With r²SCAN, averaged at 300 K, we obtain for BeIn2S4 (No. 82) a mean hole mass of 0.89 mₑ.